DFT results

Q: What does r²SCAN give for Fe2MgP2 (space group I4/mmm, no. 139)?
A: The R(450 nm) is 38 %, the R(550 nm) is 44 %, the R(633 nm) is 46 % and the R(650 nm) is 48 %.

Q: What does r²SCAN give for AlWGe (space group P3212, no. 153)?
A: The R(450 nm) is 46 %, the R(550 nm) is 44 %, the R(633 nm) is 46 % and the R(650 nm) is 46 %.